Task: estimate the PBE0-D3(BJ)//ωB97X-D3(BJ) result for the gas-phase dissociative electron attachment e⁻ + SeS2 → SeS⁻ + S (remark: not checked against measurements).
Answer: thermodynamic threshold energy at 0 K 0.64 eV

Task: estimate the PBE0-D3(BJ)//ωB97X-D3(BJ) result for the gas-phase ion-pair formation e⁻ + GeH(NMe2)2 → GeH(NMe2)⁺ + NMe2⁻ + e⁻ (remark: not checked against measurements).
Answer: thermodynamic threshold energy at 0 K 9.10 eV

Task: estimate the ωB97M-V//ωB97X-D3(BJ) result for the gas-phase dissociative ionization e⁻ + MoCl3(PMe3) → MoCl3 + PMe3⁺ + 2 e⁻ (remark: not checked against measurements; a ground state's spin is unsure).
Answer: thermodynamic threshold energy at 0 K 9.24 eV

Q: What does ωB97M-V//ωB97X-D3(BJ) give for the gas-phase dissociative electron attachment e⁻ + GaCl(NMe2) → GaCl⁻ + NMe2 (remark: not checked against measurements)?
A: The thermodynamic threshold energy at 0 K is 0.58 eV.

Task: estimate the r2SCAN-D4//ωB97X-D3(BJ) result for the gas-phase dissociative electron attachment e⁻ + EtSH → CH3CHSH + H⁻ (parent molecule: ethanethiol) (remark: not checked against measurements).
Answer: thermodynamic threshold energy at 0 K 3.03 eV

Task: estimate the ωB97M-V//ωB97X-D3(BJ) result for the gas-phase dissociative ionization e⁻ + Co(acac)3 → Co(acac)2⁺ + acac + 2 e⁻ (acac: acetylacetonato) (remark: not checked against measurements).
Answer: thermodynamic threshold energy at 0 K 9.57 eV

Q: What does CCSD(T)//ωB97X-D3(BJ) give for the gas-phase dissociative ionization e⁻ + BEt2 → BEt + C2H5⁺ + 2 e⁻ (remark: not checked against measurements)?
A: The thermodynamic threshold energy at 0 K is 11.05 eV.

Q: What does ωB97M-V//ωB97X-D3(BJ) give for the gas-phase dissociative ionization e⁻ + GaFCl2 → GaFCl⁺ + Cl + 2 e⁻ (remark: not checked against measurements)?
A: The thermodynamic threshold energy at 0 K is 12.73 eV.

Q: What does CCSD(T)//ωB97X-D3(BJ) give for the gas-phase ion-pair formation e⁻ + GaCl3(NH3) → GaCl2(NH3)⁺ + Cl⁻ + e⁻ (remark: not checked against measurements)?
A: The thermodynamic threshold energy at 0 K is 7.63 eV.

Q: What does PBE0-D3(BJ)//ωB97X-D3(BJ) give for dissociative electron ionisation of an isolated IrF4 molecule giving neutral IrF3, F⁺ and 2 outgoing electrons (remark: not checked against measurements)?
A: The thermodynamic threshold energy at 0 K is 21.29 eV.

Task: estimate the ωB97M-V//ωB97X-D3(BJ) result for the gas-phase ion-pair formation e⁻ + TiF4(SMe2) → TiF4⁻ + Me2S⁺ + e⁻ (remark: not checked against measurements).
Answer: thermodynamic threshold energy at 0 K 7.33 eV

Q: What does r2SCAN-D4//ωB97X-D3(BJ) give for the gas-phase dissociative ionization e⁻ + AsHBr → AsH + Br⁺ + 2 e⁻ (remark: not checked against measurements)?
A: The thermodynamic threshold energy at 0 K is 14.53 eV.

Q: What does PBE0-D3(BJ)//ωB97X-D3(BJ) give for electron-attachment-induced PH3 loss from gas-phase TaCl5(PH3) giving TaCl5⁻ (remark: not checked against measurements)?
A: The thermodynamic threshold energy at 0 K is -1.81 eV.

Q: What does r2SCAN-D4//ωB97X-D3(BJ) give for the gas-phase dissociative ionization e⁻ + WEtF5 → WF5 + C2H5⁺ + 2 e⁻ (remark: not checked against measurements)?
A: The thermodynamic threshold energy at 0 K is 10.35 eV.

Q: What does PBE0-D3(BJ)//ωB97X-D3(BJ) give for dissociative ionization of gaseous Nb(SH)2 to Nb(SH)⁺ + SH + 2e⁻ by electron impact (remark: not checked against measurements)?
A: The thermodynamic threshold energy at 0 K is 10.70 eV.

Task: estimate the PBE0-D3(BJ)//ωB97X-D3(BJ) result for the gas-phase dissociative ionization e⁻ + Ge(allyl)Cl3 → Ge(allyl)Cl2⁺ + Cl + 2 e⁻ (remark: not checked against measurements).
Answer: thermodynamic threshold energy at 0 K 11.42 eV

Q: What does ωB97M-V//ωB97X-D3(BJ) give for the gas-phase dissociative ionization e⁻ + Hf(vinyl)Cl3 → HfCl3⁺ + C2H3 + 2 e⁻ (remark: not checked against measurements)?
A: The thermodynamic threshold energy at 0 K is 11.53 eV.

Task: estimate the CCSD(T)//ωB97X-D3(BJ) result for the gas-phase electron–WO2H2 collision process yielding the W(O)H2⁺ fragment ion, a neutral O atom and 2 free electrons (remark: not checked against measurements; some of this molecule's thresholds have a large triples correction).
Answer: thermodynamic threshold energy at 0 K 15.83 eV

Task: estimate the CCSD(T)//ωB97X-D3(BJ) result for the dissociative attachment of a free electron to HCO (gas phase, products CH⁻ and O) (remark: not checked against measurements).
Answer: thermodynamic threshold energy at 0 K 6.97 eV

Task: estimate the ωB97M-V//ωB97X-D3(BJ) result for the gas-phase dissociative electron attachment e⁻ + NbO(OMe)3 → NbO(OMe)2 + OCH3⁻ (remark: not checked against measurements).
Answer: thermodynamic threshold energy at 0 K 3.06 eV

Task: estimate the CCSD(T)//ωB97X-D3(BJ) result for the TaCl2⁺ + OH⁻ channel in the electron-impact ion-pair dissociation of gas-phase TaCl2(OH) (remark: not checked against measurements; a ground state's spin is unsure).
Answer: thermodynamic threshold energy at 0 K 11.48 eV

Q: What does B2GP-PLYP-D3(BJ)//ωB97X-D3(BJ) give for electron-impact ion-pair formation from gas-phase RuBr2(CO)4 giving RuBr(CO)4⁺ and Br⁻ (remark: not checked against measurements)?
A: The thermodynamic threshold energy at 0 K is 7.04 eV.

Task: estimate the B2GP-PLYP-D3(BJ)//ωB97X-D3(BJ) result for the gas-phase dissociative ionization e⁻ + nPrOH → CH2CH2OH + CH3⁺ + 2 e⁻ (parent molecule: 1-propanol) (remark: this method's mean absolute error is over its lab check's limit).
Answer: thermodynamic threshold energy at 0 K 13.47 eV

Q: What does B2GP-PLYP-D3(BJ)//ωB97X-D3(BJ) give for electron-impact dissociative attachment of SiH3(OH) gas forming SiH2(OH) and H⁻ (remark: not checked against measurements)?
A: The thermodynamic threshold energy at 0 K is 3.34 eV.